DFT results

compound & space group & case & method & remark & result \\
\hline
H–Si(100)(2×1) with one Si–H bond per dimer atom & - & F atom (bonded to Si of the surface) of adsorbed atomic F, surface concentration Γ = 0.85 nm⁻² & HSE06 ΔSCF on r2SCAN+rVV10 geometries & its lab check passed, but had no case like this; a bond of the surface opens & F 1s core-level binding energy (CLBE, from the surface's pre-adsorption vacuum level, aligned to one measured peak) 690.11 eV \\
a-InGaZnO (In:Ga:Zn = 1:4:1) & - & O atom (bonded to 1 In, 1 Ga and 1 Zn; 2.58 Å from the defect) at interstitial H (charge -1; as H on metal; nearest metals Ga at 1.6 Å, Zn at 2.7 Å, Ga at 3.1 Å, Ga at 3.2 Å and Zn at 3.3 Å) & LAK on r2SCAN geometries & such values missed their lab check; a learned potential made the glass; usually not the lowest form at this charge & ¹⁷O NMR quadrupolar coupling parameter C_Q 5.57 MHz \\
β-Si$_{3}$N$_{4}$(0001) with respective NH$_{2}$ and NH surface densities of 6.0 and 6.0 nm⁻² & - & reaction N-H* + SiH2(NMe2)2 → N-SiH2(NMe2)* + HNMe2 (first ligand exchange), A$_{cell}$ = 1.50 nm² & HSE06-D3(BJ)//r2SCAN+rVV10 & not checked against measurements & pre-reaction adsorption energy (negative = energetically favorable) -0.59 eV; energy of the separated products relative to the separated reactants -0.47 eV; reaction energy at the best site found, after byproduct desorption and relative to the separated reactants -0.52 eV; E(adsorbed products before desorption) − E(separated reactants) -0.72 eV; volatile by-product desorption energy 0.25 eV \\
zincblende silicon carbide & - & Pt$_\text{Si}$ defect, M$_{tot}$ = 2 μ_B at q = 0, M$_{tot}$ = 3 μ_B at q = -1 & r2SCAN & the spin is unsure; this method missed its lab check & ε(-1/0) − E$_{v}$ 1.40 eV; E$_{c}$ − ε(-1/0) 0.32 eV \\
bare Cu(111) & - & In atom (bonded to 3 Cl, and to 3 Cu of the surface) of intact adsorbed InCl3, coverage 1.14 per nm² & PBEsol ΔSCF on r2SCAN+rVV10 geometries & its lab check passed, but had no case like this; its calibration, in a metal, may not carry over; at best metastable, as a reacted form is lower & In 3d5/2 binding energy (referenced to the Fermi level, calibrated to one measured line) 444.22 eV \\
hydroxylated rutile SnO$_{2}$(110) (4.7 terminal OH nm⁻², 4.7 bridging OH nm⁻²) & - & reaction O-H* + SnH4 → O-SnH3* + H2 (first ligand exchange), in-plane supercell area 1.29 nm² & r2SCAN+rVV10 & sensitive to the slab's thickness & ZPE shift of the forward reaction barrier, from the adsorbed state -0.09 eV; ΔZPE of the transition state relative to the separated reactants -0.05 eV; zero-point vibrational energy (ZPVE) correction to the adsorption energy of the reactant before it reacts 0.04 eV; ZPE correction to the reaction energy, separated reactants → separated products -0.16 eV \\
amorphous In-Ga-Zn oxide (In:Ga:Zn = 1:3:2) & - & O atom (bonded to 2 Ga and 1 Zn at 1.83 to 1.92 Å) (the lower in coupling of 2 such), defect-free, quenched sample 8 & r2SCAN & such values missed their lab check; a learned potential made the glass & ¹⁷O NMR quadrupolar coupling parameter C_Q 5.47 MHz; EFG asymmetry parameter η 0.50 \\
(CH3)2NNH2 adsorbed on Ir(111) precovered with 2.9 PF3 per nm² & - & 1.03 nm² cell & rev-vdW-DF2 & this method missed its lab check on clean surfaces & energy of adsorption (negative = exothermic) -1.98 eV; E$_{ads}$ − E$_{ads}$(clean surface), positive if weaker -0.13 eV \\
amorphous In-Ga-Zn oxide (In:Ga:Zn = 1:3:6) & - & Zn atom (bonded to 3 O; to 4 O without the defect; 1.99 Å from the defect) at an O vacancy holding one H (charge -1; as H on metal; the missing O was bonded to 1 In, 1 Ga and 2 Zn; nearest metals Zn at 1.5 Å, Ga at 1.7 Å, Zn at 2.0 Å, In at 2.6 Å and Ga at 3.5 Å) & LAK on r2SCAN geometries & such values missed their lab check; a learned potential made the glass; metals trap two of the electrons, and in HSE06 such forms are almost never as stable as charge +1 & C_Q(⁶⁷Zn) 30.5 MHz \\
interstitial Si near the interface of SiO2 on Si(001) (model 3) & - & Δz = 5.4 Å into Si from interface 1, 4 Si bonded in the +2 state, 4 Si in the -1 state & HSE06 & one site in one model; the defect moves or rebonds away from this site; its depth differs with its charge; this method missed its lab check & effective Hubbard correlation energy U of the defect at charge +1 -0.12 eV; effective Hubbard correlation energy U of the defect at charge 0 0.76 eV \\
2H-MoS$_{2}$ (space group P63/mmc) with Tc replacing 4.17% of the Mo atoms (7.7×10²⁰ cm⁻³) & - & bulk layered host, neutral dopants in periodic supercell geometry, lattice held at undoped r2SCAN+rVV10 values, site sym. mm2, w/o SOC & TASK on r2SCAN+rVV10 geometries & not checked against measurements; another form is close in energy, and other methods may prefer it & mean position of the minority-spin Tc d resonance in the conduction band with respect to the valence band top 1.37 eV; bottom of the Tc d level in the conduction band in the minority-spin channel, referenced to the valence band maximum 1.24 eV; top of the minority-spin Tc d level in the conduction band above the valence band edge 1.50 eV; filling of the minority-spin CB level with Tc d character 0.0 %; Tc weight of the minority-spin Tc d level in the CB 28 % \\
bare α-Al2O3(1-102) & - & 1.22 nm² cell & HSE06//r2SCAN+rVV10 & - & highest occupied state of the slab's upper half relative to the vacuum level -7.35 eV; LUMO energy of the top half of the slab with respect to the vacuum level -1.57 eV \\
Si replacing C near the SiO$_{2}$/4H-SiC interfaces on both polar faces (model 3) & - & distance 3.0 Å into the 4H-SiC layer from interface 2, 4H-SiC C-face (000$\bar{1}$) / SiO$_{2}$, site with 4 bonds to Si & HSE06 & one site in one model; this method missed its lab check & A$_{iso}$(29Si) of the atom with the highest spin population, q = +1 -10.9 MHz \\
gas-phase reaction of CpNi(allyl) with BCl$_{3}$ to give CpNiCl and BCl$_{2}$CH$_{2}$CHCH$_{2}$ & - & - & ωB97M-V//ωB97X-D3(BJ) & spin-contaminated & Eckart tunneling correction factor for the highest transition state on the singlet pathway at 100 °C 1; Eckart tunneling correction factor for the highest transition state on the singlet pathway at 200 °C 1; Eckart tunneling correction factor for the highest transition state on the singlet pathway at 300 °C 1; Eckart tunneling correction factor for the highest transition state on the singlet pathway at 400 °C 1 \\
a shorted capacitor of wurtzite ZnO (0001) between Co(0001) electrodes & - & 8 cation planes thick, hcp Co strained to fit the film, abrupt single-domain model & HSE06 band edges on the r2SCAN+rVV10 line-up & this method missed its lab check; an electrode reconstructed; carriers spilled into the film in r2SCAN+rVV10, so barriers and fields reflect a pinned band edge, not the interface & Schottky barrier for electrons Φ$_{Bn}$ (P away from the contact) -0.32 eV; Schottky barrier for electrons Φ$_{Bn}$ (P toward the contact) 0.69 eV; hole barrier height for polarization directed away from the interface 2.86 eV; E$_{F}$ − E$_{V}$ at the interface that the polarisation points towards 1.86 eV \\
a-InGaZnO (In:Ga:Zn = 5:1:6) & - & O atom (bonded to 2 In and 1 Zn; 2.92 Å from the defect) at interstitial H (charge +1; as a hydroxyl; nearest metals Ga at 2.4 Å, In at 2.6 Å, Zn at 2.9 Å, In at 3.1 Å and In at 3.2 Å) & r2SCAN & such values missed their lab check; a learned potential made the glass & ¹⁷O NMR quadrupolar coupling parameter C_Q 6.15 MHz; EFG asymmetry parameter η 0.40 \\
CO adsorbed on bare Re(0001) & - & coverage 0.95 per nm², intact & r2SCAN+rVV10 & - & deformation energy of the substrate 0.11 eV; adsorbate deformation energy 0.22 eV; interaction energy between the distorted adsorbate and distorted surface -2.49 eV; nonlocal dispersion contribution to the adsorption energy -0.19 eV; change in zero-point energy upon adsorption 0.03 eV; maximum adsorbate vibrational wavenumber (harmonic approximation) 1714 cm⁻¹ \\
bare m-HfO$_{2}$($\bar{1}$11) surface & - & surface Hf atom (bonded to 6 O, and to Cl of the adsorbate; 1.4 Å below the adsorbate-free surface's top heavy atom; Hf-O 2.07 to 2.13 Å, Hf-adsorbate Cl 2.93 Å; one of 2 alike) beside the adsorbed product of the step SiCl3* → SiCl2* + Cl* (earlier: Si2Cl6 dissociates at its bond to SiCl3; SiCl3 = trichlorosilyl), surface concentration Γ = 0.76 nm⁻² & r2SCAN on r2SCAN+rVV10 geometries & the product may have lower forms & initial-state Bader charge of Hf (no core hole) 2.61 e; net Bader charge of the core-ionized hafnium atom, core-hole charge included 2.74 e \\
reaction of [RuO(OH)$_{4}$] with C$_{4}$H$_{6}$O$_{6}$ in water to give [RuO$_{2}$(C$_{4}$H$_{4}$O$_{6}$)(H$_{2}$O)] and 2 H$_{2}$O & - & ligand, in any protonation state: L-tartrate & r2SCAN-D4/SMD//B3LYP-D4 with no outer waters & not checked against measurements, and ωB97M-V/SMD's mean absolute error on binding constants is 9.3 log units & decadic logarithm of K$_{eq}$ at 25 °C 0.6 \\
ZrC (zirconium carbide) & Fm$\bar{3}$m & Ag$_\text{i}$ defect & RPBE on r2SCAN geometries & not checked against measurements; it pushes an atom of C off its site & E$_{sol}$(Ag) vs. bulk Ag 6.95 eV \\
β-gallium oxide & - & Os$_\text{Ga}$ defect, Ga site, CN = 6 (O), d$_{avg}$ = 2.00 Å, M = 2 μB (q = +1), 1 μB (q = 0) & DD-r2SCAN & the host also self-traps holes; such values missed their lab check & PL FWHM (0 K, hole capture, initial charge 0) 0.55 eV \\
gallium zinc oxide (amorphous, 1 Ga per 2 Zn) & - & Ga atom (bonded to 4 O at 1.82 to 1.86 Å) (the higher in coupling of 2 such), quenched, defect-free, sample ID 3 & r2SCAN & such values missed their lab check; a learned potential made the glass & C_Q(⁷¹Ga) 10.9 MHz; EFG asymmetry parameter η 0.59 \\
interstitial O near the Si(001)/Al$_{2}$O$_{3}$ interface & - & 0.6 Å into the Si from interface 2, the lower (001) face of Si against Al2O3, bonded to 2 Si at charge 0, bonded to 2 Al at charge -2 & HISS & one site in one model; a metastable level in HSE06; not converged with the cell's size; its depth differs with its charge; the same calculation in HSE06 missed its lab check & thermodynamic transition level ε(-1/-2) relative to the Si valence band maximum 0.79 eV \\
the reaction N2H4* → NH2NH* + H* on Ru(0001) precovered with 1.3 dmbd per nm² & - & 1.59 nm² cell, dmbd: 2,3-dimethylbutadiene & harmonic transition-state theory on r2SCAN+rVV10//rev-vdW-DF2 & the same calculation in rev-vdW-DF2 missed its lab check on clean surfaces' barriers; any barrier to entering the layer is left out & base-10 logarithm of the reaction probability per incident gas molecule at 300 °C, if not blocked by the layer 0.0 \\